Calculated properties

G0W0@ωB97X-D3(BJ)//ωB97X-D3(BJ) predicts that gaseous IO2 (name: iodine dioxide) (remark: not checked against measurements) has an electron binding energy of occupied level 1, numbered downward from the highest with degenerate levels taken together of 10.0 eV, an electron binding energy of occupied level 2, numbered downward from the highest with degenerate levels taken together of 10.9 eV, an electron binding energy of occupied level 3, numbered downward from the highest with degenerate levels taken together of 11.5 eV, an electron binding energy of occupied level 4, numbered downward from the highest with degenerate levels taken together of 11.9 eV, an electron binding energy of occupied level 5, numbered downward from the highest with degenerate levels taken together of 12.5 eV and an electron binding energy of occupied level 6, numbered downward from the highest with degenerate levels taken together of 13.9 eV.
G0W0@ωB97X-D3(BJ)//ωB97X-D3(BJ) gives gaseous Ir(hfac)(C2H4) (name: (ethylene)(hexafluoroacetylacetonato)iridium) (remark: not checked against measurements) an electron binding energy of occupied level 1, numbered downward from the highest with degenerate levels taken together of 7.8 eV, an electron binding energy of occupied level 2, numbered downward from the highest with degenerate levels taken together of 8.2 eV, an electron binding energy of occupied level 3, numbered downward from the highest with degenerate levels taken together of 8.7 eV, an electron binding energy of occupied level 4, numbered downward from the highest with degenerate levels taken together of 9.2 eV, an electron binding energy of occupied level 5, numbered downward from the highest with degenerate levels taken together of 10.4 eV and an electron binding energy of occupied level 6, numbered downward from the highest with degenerate levels taken together of 11.0 eV.
G0W0@ωB97X-D3(BJ)//ωB97X-D3(BJ) gives gaseous MgCp(vinyl) (name: (cyclopentadienyl)(vinyl)magnesium) an electron binding energy of occupied level 1, numbered downward from the highest with degenerate levels taken together of 9.0 eV.
G0W0@ωB97X-D3(BJ)//ωB97X-D3(BJ) predicts that gaseous Ga(OH2) (name: aquagallium) (remark: not checked against measurements) has an electron binding energy of occupied level 1, numbered downward from the highest with degenerate levels taken together of 5.1 eV, an electron binding energy of occupied level 2, numbered downward from the highest with degenerate levels taken together of 10.1 eV, an electron binding energy of occupied level 3, numbered downward from the highest with degenerate levels taken together of 11.0 eV, an electron binding energy of occupied level 4, numbered downward from the highest with degenerate levels taken together of 13.8 eV, an electron binding energy of occupied level 5, numbered downward from the highest with degenerate levels taken together of 16.0 eV and an electron binding energy of occupied level 6, numbered downward from the highest with degenerate levels taken together of 19.9 eV.
G0W0@ωB97X-D3(BJ)//ωB97X-D3(BJ) gives gaseous C6HF5 (name: pentafluorobenzene) an electron binding energy of occupied level 1, numbered downward from the highest with degenerate levels taken together of 9.9 eV, an electron binding energy of occupied level 2, numbered downward from the highest with degenerate levels taken together of 10.2 eV, an electron binding energy of occupied level 3, numbered downward from the highest with degenerate levels taken together of 13.1 eV, an electron binding energy of occupied level 4, numbered downward from the highest with degenerate levels taken together of 14.2 eV, an electron binding energy of occupied level 5, numbered downward from the highest with degenerate levels taken together of 14.5 eV and an electron binding energy of occupied level 6, numbered downward from the highest with degenerate levels taken together of 15.1 eV.
G0W0@ωB97X-D3(BJ)//ωB97X-D3(BJ) gives gaseous LaMeCl2 (name: dichloro(methyl)lanthanum) (remark: not checked against measurements) an electron binding energy of occupied level 1, numbered downward from the highest with degenerate levels taken together of 9.1 eV, an electron binding energy of occupied level 2, numbered downward from the highest with degenerate levels taken together of 11.1 eV, an electron binding energy of occupied level 3, numbered downward from the highest with degenerate levels taken together of 11.3 eV, an electron binding energy of occupied level 4, numbered downward from the highest with degenerate levels taken together of 11.5 eV, an electron binding energy of occupied level 5, numbered downward from the highest with degenerate levels taken together of 11.9 eV and an electron binding energy of occupied level 6, numbered downward from the highest with degenerate levels taken together of 13.5 eV.
G0W0@ωB97X-D3(BJ)//ωB97X-D3(BJ) gives gaseous AlCl2(NCO) (name: dichloro(isocyanato)aluminium) an electron binding energy of occupied level 1, numbered downward from the highest with degenerate levels taken together of 11.8 eV.
G0W0@ωB97X-D3(BJ)//ωB97X-D3(BJ) predicts that gaseous GaCl(NH2)2 (name: diamidochlorogallium) has an electron binding energy of occupied level 1, numbered downward from the highest with degenerate levels taken together of 9.8 eV.
G0W0@ωB97X-D3(BJ)//ωB97X-D3(BJ) gives gaseous GeH(OH) (name: hydrido(hydroxo)germanium) an electron binding energy of occupied level 1, numbered downward from the highest with degenerate levels taken together of 9.4 eV, an electron binding energy of occupied level 2, numbered downward from the highest with degenerate levels taken together of 12.3 eV, an electron binding energy of occupied level 3, numbered downward from the highest with degenerate levels taken together of 12.9 eV, an electron binding energy of occupied level 4, numbered downward from the highest with degenerate levels taken together of 15.0 eV and an electron binding energy of occupied level 5, numbered downward from the highest with degenerate levels taken together of 18.3 eV.
G0W0@ωB97X-D3(BJ)//ωB97X-D3(BJ) predicts that gaseous BMe (name: methylboron) has an electron binding energy of occupied level 1, numbered downward from the highest with degenerate levels taken together of 8.9 eV, an electron binding energy of occupied level 2, numbered downward from the highest with degenerate levels taken together of 15.4 eV and an electron binding energy of occupied level 3, numbered downward from the highest with degenerate levels taken together of 15.5 eV.
G0W0@ωB97X-D3(BJ)//ωB97X-D3(BJ) predicts that gaseous NMe2Pr (name: N,N-dimethylpropylamine) has an electron binding energy of occupied level 1, numbered downward from the highest with degenerate levels taken together of 8.5 eV, an electron binding energy of occupied level 2, numbered downward from the highest with degenerate levels taken together of 11.9 eV, an electron binding energy of occupied level 3, numbered downward from the highest with degenerate levels taken together of 12.4 eV, an electron binding energy of occupied level 4, numbered downward from the highest with degenerate levels taken together of 13.1 eV, an electron binding energy of occupied level 5, numbered downward from the highest with degenerate levels taken together of 13.6 eV and an electron binding energy of occupied level 6, numbered downward from the highest with degenerate levels taken together of 13.9 eV.
G0W0@ωB97X-D3(BJ)//ωB97X-D3(BJ) gives gaseous Ir(acac)2 (name: bis(acetylacetonato)iridium) (remark: not checked against measurements) an electron binding energy of occupied level 1, numbered downward from the highest with degenerate levels taken together of 7.0 eV, an electron binding energy of occupied level 2, numbered downward from the highest with degenerate levels taken together of 7.3 eV, an electron binding energy of occupied level 3, numbered downward from the highest with degenerate levels taken together of 7.3 eV, an electron binding energy of occupied level 4, numbered downward from the highest with degenerate levels taken together of 7.5 eV, an electron binding energy of occupied level 5, numbered downward from the highest with degenerate levels taken together of 7.6 eV and an electron binding energy of occupied level 6, numbered downward from the highest with degenerate levels taken together of 7.8 eV.
G0W0@ωB97X-D3(BJ)//ωB97X-D3(BJ) predicts that gaseous SnH(OMe) (name: hydrido(methoxo)tin) has an electron binding energy of occupied level 1, numbered downward from the highest with degenerate levels taken together of 9.1 eV.
G0W0@ωB97X-D3(BJ)//ωB97X-D3(BJ) gives gaseous CF3CHO (name: trifluoroacetaldehyde) an electron binding energy of occupied level 1, numbered downward from the highest with degenerate levels taken together of 11.8 eV, an electron binding energy of occupied level 2, numbered downward from the highest with degenerate levels taken together of 15.4 eV, an electron binding energy of occupied level 3, numbered downward from the highest with degenerate levels taken together of 15.9 eV, an electron binding energy of occupied level 4, numbered downward from the highest with degenerate levels taken together of 15.9 eV, an electron binding energy of occupied level 5, numbered downward from the highest with degenerate levels taken together of 16.5 eV and an electron binding energy of occupied level 6, numbered downward from the highest with degenerate levels taken together of 17.5 eV.
G0W0@ωB97X-D3(BJ)//ωB97X-D3(BJ) predicts that gaseous SiH2(OMe) (name: dihydrido(methoxo)silicon) (remark: not checked against measurements) has an electron binding energy of occupied level 1, numbered downward from the highest with degenerate levels taken together of 8.3 eV, an electron binding energy of occupied level 2, numbered downward from the highest with degenerate levels taken together of 11.4 eV, an electron binding energy of occupied level 3, numbered downward from the highest with degenerate levels taken together of 11.8 eV, an electron binding energy of occupied level 4, numbered downward from the highest with degenerate levels taken together of 12.3 eV, an electron binding energy of occupied level 5, numbered downward from the highest with degenerate levels taken together of 12.8 eV and an electron binding energy of occupied level 6, numbered downward from the highest with degenerate levels taken together of 13.0 eV.
G0W0@ωB97X-D3(BJ)//ωB97X-D3(BJ) gives gaseous Ga(SiH3) (name: (silyl)gallium) an electron binding energy of occupied level 1, numbered downward from the highest with degenerate levels taken together of 7.7 eV.
G0W0@ωB97X-D3(BJ)//ωB97X-D3(BJ) predicts that gaseous ZnH(NH2) (name: amidohydridozinc) has an electron binding energy of occupied level 1, numbered downward from the highest with degenerate levels taken together of 9.3 eV.
G0W0@ωB97X-D3(BJ)//ωB97X-D3(BJ) predicts that gaseous SiH(NEt2) (name: (diethylamido)hydridosilicon) has an electron binding energy of occupied level 1, numbered downward from the highest with degenerate levels taken together of 8.5 eV, an electron binding energy of occupied level 2, numbered downward from the highest with degenerate levels taken together of 9.4 eV, an electron binding energy of occupied level 3, numbered downward from the highest with degenerate levels taken together of 11.8 eV, an electron binding energy of occupied level 4, numbered downward from the highest with degenerate levels taken together of 12.6 eV, an electron binding energy of occupied level 5, numbered downward from the highest with degenerate levels taken together of 12.9 eV and an electron binding energy of occupied level 6, numbered downward from the highest with degenerate levels taken together of 13.4 eV.
G0W0@ωB97X-D3(BJ)//ωB97X-D3(BJ) predicts that gaseous CrOBr3 (name: tribromooxochromium) (remark: not checked against measurements) has an electron binding energy of occupied level 1, numbered downward from the highest with degenerate levels taken together of 10.2 eV, an electron binding energy of occupied level 2, numbered downward from the highest with degenerate levels taken together of 10.5 eV, an electron binding energy of occupied level 3, numbered downward from the highest with degenerate levels taken together of 10.6 eV, an electron binding energy of occupied level 4, numbered downward from the highest with degenerate levels taken together of 10.8 eV, an electron binding energy of occupied level 5, numbered downward from the highest with degenerate levels taken together of 11.1 eV and an electron binding energy of occupied level 6, numbered downward from the highest with degenerate levels taken together of 12.0 eV.
G0W0@ωB97X-D3(BJ)//ωB97X-D3(BJ) predicts that gaseous CoF(CO)2 (name: dicarbonylfluorocobalt) (remark: not checked against measurements) has an electron binding energy of occupied level 1, numbered downward from the highest with degenerate levels taken together of 8.9 eV, an electron binding energy of occupied level 2, numbered downward from the highest with degenerate levels taken together of 9.1 eV, an electron binding energy of occupied level 3, numbered downward from the highest with degenerate levels taken together of 9.4 eV, an electron binding energy of occupied level 4, numbered downward from the highest with degenerate levels taken together of 9.7 eV, an electron binding energy of occupied level 5, numbered downward from the highest with degenerate levels taken together of 10.2 eV and an electron binding energy of occupied level 6, numbered downward from the highest with degenerate levels taken together of 10.5 eV.
G0W0@ωB97X-D3(BJ)//ωB97X-D3(BJ) predicts that gaseous Pt(CO)2(OH2) (name: aquadicarbonylplatinum) (remark: not checked against measurements) has an electron binding energy of occupied level 1, numbered downward from the highest with degenerate levels taken together of 8.7 eV, an electron binding energy of occupied level 2, numbered downward from the highest with degenerate levels taken together of 9.0 eV, an electron binding energy of occupied level 3, numbered downward from the highest with degenerate levels taken together of 9.1 eV, an electron binding energy of occupied level 4, numbered downward from the highest with degenerate levels taken together of 10.0 eV, an electron binding energy of occupied level 5, numbered downward from the highest with degenerate levels taken together of 13.5 eV and an electron binding energy of occupied level 6, numbered downward from the highest with degenerate levels taken together of 15.0 eV.
G0W0@ωB97X-D3(BJ)//ωB97X-D3(BJ) predicts that gaseous GaH2Me (name: dihydrido(methyl)gallium) has an electron binding energy of occupied level 1, numbered downward from the highest with degenerate levels taken together of 10.6 eV.
G0W0@ωB97X-D3(BJ)//ωB97X-D3(BJ) gives gaseous ReOF2 (name: difluorooxorhenium) (remark: not checked against measurements) an electron binding energy of occupied level 1, numbered downward from the highest with degenerate levels taken together of 9.3 eV, an electron binding energy of occupied level 2, numbered downward from the highest with degenerate levels taken together of 9.8 eV, an electron binding energy of occupied level 3, numbered downward from the highest with degenerate levels taken together of 9.9 eV, an electron binding energy of occupied level 4, numbered downward from the highest with degenerate levels taken together of 14.3 eV, an electron binding energy of occupied level 5, numbered downward from the highest with degenerate levels taken together of 14.8 eV and an electron binding energy of occupied level 6, numbered downward from the highest with degenerate levels taken together of 14.9 eV.
G0W0@ωB97X-D3(BJ)//ωB97X-D3(BJ) predicts that gaseous V(OH) (name: hydroxovanadium) (remark: not checked against measurements) has an electron binding energy of occupied level 1, numbered downward from the highest with degenerate levels taken together of 6.9 eV, an electron binding energy of occupied level 2, numbered downward from the highest with degenerate levels taken together of 7.9 eV, an electron binding energy of occupied level 3, numbered downward from the highest with degenerate levels taken together of 8.2 eV, an electron binding energy of occupied level 4, numbered downward from the highest with degenerate levels taken together of 11.1 eV, an electron binding energy of occupied level 5, numbered downward from the highest with degenerate levels taken together of 11.5 eV and an electron binding energy of occupied level 6, numbered downward from the highest with degenerate levels taken together of 15.6 eV.